Calculated properties

Within DFT-PBEsol, monoclinic HfTa₄C₅ (tetratantalum hafnium pentacarbide) in C2/m, #12 (-0.8% [010] uniaxial strain) is found to have a maximum distance from Hf to its first-shell neighbors of 2.260 Å and a mean transverse strain ε_trans of 0.191 %.